According to LDA on r2SCAN+rVV10 geometries, a wurtzite Al0.67Sc0.33N(0001) capacitor with short-circuited Al(111) electrodes (8 cation planes thick, ordered alloy with zigzag chains of the rarer cation, fcc Al strained to fit the film, abrupt single-domain model, with 1/3 N removed and 1/3 O added for each outermost cation at its top interface, polarized away from the top interface) (remark: not checked against measurements; an electrode reconstructed in the reference capacitor; includes any change in the interface's reconstruction) has an energy change from the stoichiometric interface (relative to N2 and O2 at 0 K, uncorrected) of -2.93 eV per N replaced.